Crystal  Space group  Case  Functional  Result
NaInS2  R-3m  (10-17) surface  r²SCAN  surface energy γ 0.43 J/m²
K2Nb3F9  P-1, #2  -  r²SCAN  shear modulus 6 GPa; modulus of elasticity in tension 16 GPa
Sr4Ca3Co4Sn(PO4)8  P1, #1  -  r2SCAN+U  net magnetization 0.00 μB/atom
(001) Ni6GaSi surface  P4/mmm, #123  -  r²SCAN  surface energy γ 2.22 J/m²